DFT results

Q: What does r2SCAN give for Ce(SH)2Br in P21/m, monoclinic?
A: The conduction-band density-of-states effective mass is 43 m_e, the conduction-band effective DOS at 300 K is 7e+21 cm⁻³, the energy separation to the next conduction band of the same spin is 0.00 eV, the density of states effective mass of holes is 37 m_e, the VB effective density of states at 300 K is 5.6e+21 cm⁻³ and the valence-band separation Ev1 − Ev2 within the VBM spin channel is 0.00 eV.

Q: What does r2SCAN give for La2AgGa3Al4 in P-4m2?
A: The λ at the reflectance dip is 460 nm and the reflectance at the dip is 57 %.

Q: What does r²SCAN+U give for Ni4GeVO8 in I-4m2, tetragonal?
A: The formation energy is -1.67 eV/atom.

Task: estimate the r2SCAN result for Hf3Pd4Sb4 in I-42m, tetragonal.
Answer: mean Bader atomic volume of hafnium 15.0 Å^3, mean Bader atomic volume of palladium 22.5 Å^3 and mean Bader atomic volume of antimony 28.5 Å^3

Q: What does r2SCAN give for TaRu2Be in Fm-3m?
A: The real part of the relative permittivity at 633 nm is 16 and the Im(ε) at 633 nm is 18.

Q: What does r²SCAN+rVV10 give for ZnBeTe2 in Pmn21?
A: The electron effective mass along [010] is 0.20 m_e, the me*[100] is 0.42 m_e and the electron effective mass along [001] is 2.5 m_e.

Q: What does r2SCAN give for ScTi2AlC in P4/mmm, tetragonal?
A: The compression modulus is 140 GPa.

Q: What does r2SCAN give for LaCo6Si6 in P6/mmm, hexagonal?
A: The 5d orbital population per La atom (occupied states) is 2.9, the band center ε_5d − EF of occupied La states is -4.17 eV, the 4f orbital population per La atom (occupied states) is 0.3, the band center ε_4f − EF of occupied La states is -2.40 eV, the 3d orbital population per Co atom (occupied states) is 8.0 and the band center ε_3d − EF of occupied Co states is -1.89 eV.